DFT results

formula & system & theory & remark & position of the -1/-2 charge transition level relative to the valence-band maximum of 4H-SiC [eV] & thermodynamic charge-transition level ε(-1/-2) below the conduction-band minimum of 4H-SiC [eV] & -1/-2 CTL referenced to the VBM of amorphous SiO2 [eV] & Ec − E(-1/-2), amorphous SiO2 [eV] \\
\hline
missing Si atom near the interface of SiO2 on the polar faces of 4H-SiC & 0.7 Å into the 4H-SiC from interface 1, the Si face, (0001), of 4H-SiC against SiO2, at a site bonded to 3 C + 1 O & hybrid DFT (HSE06) & one site in one model; a metastable level; includes a wider rearrangement of the stack; its rebonding leaves an atom further out short of a bond; not converged with the cell's size; a broken-symmetry spin state; this method missed its lab check & 2.06 & 1.07 & 4.24 & 3.23 \\